DFT results

Calculations on extra B atom at an interstitial site near the amorphous Al2O3/amorphous InGaZn4O7 interface (1.2 Å into the amorphous InGaZn4O7 from interface 1, bonded to 3 O at charge +3, bonded to 3 O at charge +1, Fermi level at the VBM of amorphous InGaZn4O7, against α-rhombohedral B) with hybrid DFT (HSE06) (remark: one site in one model; includes a wider rearrangement of the stack; not converged with the cell's size; not checked against measurements) yield a ΔEf, charge state +1 of -2.53 eV.
With LAK on r2SCAN geometries, we obtain for a Zn atom (bonded to 4 O; 2.39 Å from the defect) at an O vacancy holding one H (charge +1; as H on metal; the missing O was bonded to 2 Ga and 2 Zn; nearest metals Zn at 1.9 Å, Ga at 1.9 Å, Zn at 2.4 Å, Ga at 2.4 Å and Zn at 3.4 Å) in amorphous Ga-Zn oxide (Ga:Zn = 2:1) (remark: such values missed their lab check; a learned potential made the glass) a ⁶⁷Zn quadrupole coupling constant (C_Q) of -23.3 MHz.
With transition-state theory with Eckart tunneling on PW6B95-D3(BJ)//ωB97X-D3(BJ), we obtain for the homogeneous gas-phase protolytic reaction between GeHF3 and HF producing GeF4 and H2 (remark: the same calculation in ωB97M-V missed its lab check on rates) a log10 of the high-pressure-limit rate constant (cm³ molecule⁻¹ s⁻¹) at 100 °C of -34.2, a log10 of the high-pressure-limit rate constant (cm³ molecule⁻¹ s⁻¹) at 200 °C of -29.7, a log10 of the high-pressure-limit rate constant (cm³ molecule⁻¹ s⁻¹) at 300 °C of -26.8 and a log10 of the high-pressure-limit rate constant (cm³ molecule⁻¹ s⁻¹) at 400 °C of -24.7.
Calculations on gaseous AlMe2(AsH3)⁻ (singlet, in loosely held pieces, anion of: (arsine)dimethylaluminium) with r2SCAN-D4//ωB97X-D3(BJ) (remark: another form is lower in this method) yield an electronic energy difference (triplet minus singlet) of 0.01 eV.
With optB86b-vdW on r2SCAN geometries, we obtain for dissolved Ni in HfC [Fm-3m] (rich limits set by the pure elements or spontaneous vacancies, ignoring other compounds) (remark: not checked against measurements) an equilibrium Ea for interstitial diffusion from the ground-state site, Hf-rich of 4.24 eV and an equilibrium Ea for interstitial diffusion from the ground-state site, C-rich of 2.83 eV.
Calculations on an O atom (bonded to 2 In and 1 Ga at 1.84 to 2.29 Å) in amorphous InGaO_x (In/Ga = 1/2) (sample 8, generated by quenching, no defect introduced) with HSE06 on r2SCAN geometries (remark: such values missed their lab check; a learned potential made the glass) yield a ¹⁷O quadrupole coupling C_Q (eQV_zz/h) of 5.63 MHz.
Calculations on O(ads) on Rh(211) with an existing CHC coverage of 3.7 nm⁻² (1.07 nm² surface supercell) with rev-vdW-DF2 yield a net adsorbate charge (Bader partitioning of the electron density) of -0.76 e, a change in work function due to adsorption of 0.10 eV and a maximum harmonic vibrational wavenumber of the adsorbate of 457 1/cm.
Calculations on a periodically ordered alloy containing 1 C_N per 8 N lattice sites in aluminum nitride (AlN) [P6_3mc] (wurtzite-type Al8N7C, charge-neutral Cm cell, uniaxial tensile stress along [0001]) with DFT (r2SCAN) (remark: the structure may change to another form before the highest stress; the cell distorts with no load, and only one orientation of that was followed) yield a true stress at 18.4% tensile strain of 39.0 GPa.
With HSE06 on r2SCAN geometries, we obtain for a Zn atom (bonded to 4 O; 3.35 Å from the defect) at an O vacancy with one H 2.5 Å away (charge +1; as H on metal; the missing O was bonded to 3 Ga; the metals nearest to the vacant site are Ga at 1.8 Å, Ga at 2.2 Å, Ga at 2.3 Å, Zn at 2.8 Å and Ga at 3.1 Å) in a-In–Ga–Zn–O with cation ratio In:Ga:Zn = 1:4:1 (remark: such values missed their lab check; a learned potential made the glass) a ⁶⁷Zn quadrupole coupling constant (C_Q) of -29.3 MHz.
Calculations on the reaction Ru(Me-amd)2(CO)2* → Ru(Me-amd)(CO)2* + Me-amd* on Al-terminated RuAl(100) precovered with 2.5 CH3 per nm² (1.61 nm² cell, Me-amd: N,N'-dimethylacetamidinate) with r2SCAN+rVV10//rev-vdW-DF2 (remark: the same calculation in rev-vdW-DF2 missed its lab check on clean surfaces' barriers; the barrier may be far too high, as the path may not begin at the reactant's lowest pose; any barrier to entering the layer is left out; DFT didn't follow the whole path) yield a transition-state energy referenced to the vapour-phase reactant of -2.01 eV.
Calculations on an N atom (in C6H18N3Zr; bonded to 2 C and Zr, and to Si of the surface) of reacted Zr(NMe2)4 (split into C6H18FN3Zr (with F from the slab, on O and Si) and C2H6N (on Si)) on α-cristobalite SiO2(101) at a surface fluorine coverage of 4.9 nm⁻² (coverage 0.61 × 10¹⁴ cm⁻²) with PBEsol ΔSCF on r2SCAN+rVV10 geometries (remark: its lab check passed, but had no case like this; other products may be lower) yield a N 1s core ionization energy (relative to the vacuum level of the surface with no adsorbate, calibrated using one experimental peak) of 405.25 eV.
Calculations on wurtzite GaN co-doped with Ca (4.17% of cation sites) and Ge (4.17% of cation sites) (stress-free, single Ga44Ca2Ge2N48 special quasirandom structure, collective polarization reversal through the hexagonal-BN-like intermediate) with DFT (r2SCAN) (remark: not checked against measurements) yield a polarisation switching barrier of 470.2 meV per formula unit, an energy of the switched state relative to the initial state, with the dopant sites unchanged of 1.6 meV per formula unit and a Psp (half the switching charge along c) of 131.6 μC/cm2.
With hybrid DFT (HSE06), we obtain for interstitial H near the Ge(001)/HfO2 interface (0.4 Å into the Ge from interface 2, the lower (001) face of Ge against HfO2, bonded to 1 O at charge +1, bonded to 1 O at charge -1) (remark: one site in one model; its rebonding leaves an atom further out short of a bond; this method missed its lab check) an isotropic 73Ge hyperfine parameter at the most spin-polarized atom in charge state 0 of -126.0 MHz.
With r2SCAN on HSE06 geometries, we obtain for N on O's site next to Y on Al's site in alpha-Al2O3 [R-3c] (charge 0, spin 1/2, about C1 symmetry, nucleus: O with 4 Al at 1.86 to 1.98 Å, 2.63 Å from the atom with the most spin) (remark: in a test radical the isotropic part was over 25% off the all-electron value) an isotropic ¹⁷O hyperfine constant A_iso of -14.4 MHz and an anisotropic ¹⁷O hyperfine coupling constant b (A∥ = a + 2b) of -6.03 MHz.
Calculations on a titanium dopant on a magnesium site (Ti_Mg) in magnesium oxide (MgO) (charge 0, spin 1, about C2h symmetry, nucleus: Ti with 6 O at 2.14 to 2.19 Å, part of the defect and with the most spin) with DD-PBE0 on HSE06 geometries yield a spin-up minus spin-down electron count in the atom's Voronoi cell of 1.692 electrons.
With PBEsol on r2SCAN geometries, we obtain for indium diffusing by the vacancy mechanism in cubic cobalt disilicide (CoSi2) [Fm-3m] (on the Si sublattice, in a pair with one Si vacancy) (remark: not checked against measurements; activation energies built on it missed their lab check) a barrier to migration parallel to the (1-11) plane of 1.58 eV, an upper-bound activation energy for migration in three dimensions of 1.58 eV and a peak energy of the highest impurity–vacancy exchange step, measured from the most strongly bound impurity–vacancy pair of 1.58 eV.
With transition-state theory on HSE06-D3(BJ)//r2SCAN+rVV10, we obtain for the reaction GeCl3* + H* → GeCl2* + HCl(g) (elimination from an adsorbed fragment; the group's Cl leaves with the other site's H) at neighbouring atoms of two dimers in one row (Ge-GeCl3 and Ge-H) on otherwise H-passivated Ge(001)-2×1 surface (surface cell area 2.56 nm²) (remark: not checked against measurements; the products lie above the transition state) a log10[k(300 °C)/s⁻¹] of -4.7, a log10[k(400 °C)/s⁻¹] of -1.9 and a log10[k(500 °C)/s⁻¹] of 0.2.
With DFT (r2SCAN), we obtain for interstitial Br in HfN [Fm-3m] (most stable site, Br takes a site of N and pushes that atom out, Br next to 4 N and 6 Hf, host N displaced off the lattice sites, Br taken from Br2 gas) (remark: not checked against measurements; the small cell strains the interstitial, raising its energy) an energy of solution ΔE_sol (ZPE not included) of 10.04 eV and an E_sol (with ZPE) of 10.08 eV.
With PBEsol ΔSCF on r2SCAN+rVV10 geometries, we obtain for a C atom (bonded to 3 H and S) of intact adsorbed MeSH on fluorinated monoclinic HfO2(-111), with 18.3 F per nm² (coverage 0.76 per nm²) (remark: its lab check passed, but had no case like this; the surface is metastable, as it has a lower form; a bond of the surface opens) a C 1s core ionization energy (relative to the vacuum level of the surface with no adsorbate, calibrated using one experimental peak) of 291.47 eV.
With r2SCAN+rVV10//rev-vdW-DF2, we obtain for dissociation of adsorbed Ti(CH3)Cl3 into adsorbed TiCl3 and CH3 on the Si-terminated (111) surface of C54 TiSi2 carrying 3.7 N(CH3)2 per nm² (1.36 nm² surface supercell) (remark: the same calculation in rev-vdW-DF2 missed its lab check on clean surfaces' barriers; the barrier may be far too high, as the path may not begin at the reactant's lowest pose) a barrier height from the adsorbed reactant to the transition state of 0.60 eV.
With PW6B95-D3(BJ)//ωB97X-D3(BJ), we obtain for the metathesis reaction RuOF4 + SiH(CH3)3 → RuH(O)F3 + SiF(CH3)3 in the gas phase (remark: not checked against measurements; a species has a lower, rearranged form) an enthalpy of reaction at 298 K of -188.5 kJ/mol.
Calculations on the reaction AsH3(g) + Cl* → AsH2* + HCl(g) (exchange with a surface group; the molecule's H atom bonds to the surface group's Cl atom, and the rest of the molecule stays on the surface) at a surface Al atom on AlSb (110) surface, otherwise clean (H* on an Sb next to the site, 1.61 nm² cell) with ωB97M-V//r2SCAN+rVV10 (remark: not checked against measurements; a lower path may exist; no saddle was found; the barrier may be largely the molecule's release from another site) yield an activation energy from the adsorbed state of 2.26 eV.
With ωB97M-V/SMD//B3LYP-D4, we obtain for the wet-etch step in which HF and H3O⁺ in water jointly break the Si-Ge bond of the SiGe cluster model SiH(GeH3)2-GeH3 (direct mechanism with no adduct intermediate, 3 additional explicit waters, preformed etchant complex at 1 mol/L) (remark: this method missed its lab check; a lower path may exist; ωB97M-V's barriers for Ge and SiGe are far above those from measured etch rates) a Gibbs free energy of activation ΔG‡ at 25 °C for the greatest climb from the reactants or any previously reached minimum of 133.3 kJ/mol and a lg(k/s⁻¹) per bond from Eyring theory at 25 °C and c(preassociated etchant) = 1 mol/L of -10.6.
With rev-vdW-DF2, we obtain for AlCl3* on Al/Rh-terminated RhAl(110) precovered with 5.9 Cl*/nm² (1.01 nm² surface supercell) (remark: this method missed its lab check on clean surfaces; an adsorbed state may be short-lived; it may split as it lands) a shift in adsorption energy vs. the clean surface (positive if weaker) of 0.87 eV.
With HSE06 on r2SCAN geometries, we obtain for an In atom (bonded to 5 O; to 6 O without the defect; 2.39 Å from the defect) at an O vacancy (charge 0; the missing O was bonded to 2 In and 2 Zn; nearest metals In at 1.7 Å, Zn at 1.7 Å, In at 2.4 Å, Zn at 2.7 Å and Zn at 3.1 Å) in amorphous In-Ga-Zn oxide (In:Ga:Zn = 5:1:6) (remark: such values missed their lab check, which had only other elements; a learned potential made the glass; the sign means little, as η is near 1) an indium-115 quadrupolar coupling C_Q of -192 MHz.
With HISS, we obtain for a substitutional scandium atom (Sc_C) in cubic carbon (C) [Fd-3m] (net spin moment: 0 μB for charge +1, 1 μB for charge 0) (remark: the spin is unsure; may be a broken-symmetry spin state; this method missed its lab check) a (+1/0) CTL above the VBM of 1.17 eV and a (+1/0) CTL below the CBM of 4.85 eV.
With ωB97X-D3(BJ), we obtain for the gas-phase oxidative addition MoHCp(CO)2 + Si2H6 → MoH(SiH3)2Cp(CO)2 an entropy of reaction at 298 K and 1 bar of -176.1 J/(mol K) and a ΔZPE_rxn of 10.7 kJ/mol.
With HSE06 on r2SCAN geometries, we obtain for In2O3:Br (Ia-3, [Br] = 9.5×10²⁰ cm⁻³, 2.08% of O sites) (periodic charge-neutral doping, pristine r2SCAN lattice constants, SOC not included) (remark: not checked against measurements) a shift of the lowest VBM sublevel (doped − undoped) of -0.106 eV, a spectral weight of the lowest sublevel of the split valence band edge of 10 %, an Ev(doped) − Ev(undoped) for the second-lowest sublevel of the split edge of -0.024 eV, a spectral weight of the second-lowest sublevel of the split valence band edge of 74 %, a shift of the third-lowest valence-band-edge sublevel upon doping of 0.098 eV and a spectral weight of the third-lowest component of the split valence band edge of 8 %.
Calculations on a beryllium dopant on a carbon site (Be_C) in 4H-silicon carbide (4H polytype, charge +3, spin 1/2, on the quasi-cubic site of C, about C1 symmetry, nucleus: Si with 3 C at 1.82 to 1.89 Å and 1 Be at 2.24 Å, 3.4 Å from the atom with the most spin) with r2SCAN on HSE06 geometries yield a spin-up minus spin-down electron count in the atom's Voronoi cell of 0.178 electrons.
With PBEsol on r2SCAN geometries, we obtain for cadmium diffusing by the vacancy mechanism in tetragonal niobium trialuminide (NbAl3) [I4/mmm] (on the Al sublattice, in a pair with one Al vacancy) (remark: not checked against measurements; activation energies built on it missed their lab check) a barrier to migration parallel to the (001) plane of 0.95 eV, an upper-bound activation energy for migration in three dimensions of 1.35 eV and a peak energy of the highest impurity–vacancy exchange step, measured from the most strongly bound impurity–vacancy pair of 0.95 eV.
Calculations on an O atom (in O4Ru; bonded to Ru, and to Si of the surface; O-Ru 2.01 Å, O-surface Si 1.63 Å; one of 2 alike) of reacted RuO4 (inserted into a surface Si-Si bond) on adsorbate-free Si(100) with buckled Si-Si dimers in a p(2×2) arrangement (coverage 0.85 × 10¹⁴ cm⁻²) with PBEsol ΔSCF on r2SCAN+rVV10 geometries (remark: not checked against measurements; other products may be lower) yield an O 1s core-electron binding energy shift (ΔCEBE) relative to O bound to Ru in an isolated RuO4 molecule of -4.91 eV.
With r2SCAN-D4/SMD//B3LYP-D4, we obtain for HF2⁻-mediated In–N bond scission in the InN model cluster InF2(H2O)-NHIn(OH)2(H2O) in water (3 added explicit waters, c(etchant) = 1 mol/L, via initial addition of the new group to the metal) (remark: this method missed its lab check; the change with temperature is unreliable; the metal has fewer neighbors than in many solids, so may react far more easily than its film; the metal may hold too few waters; ωB97M-V's barriers on metals are below measured ones; forms with a further bridge, which can be much lower, were left out) a log10(k_Eyring/s⁻¹) per bond at 80 °C with 1 mol/L etchant of 2.6.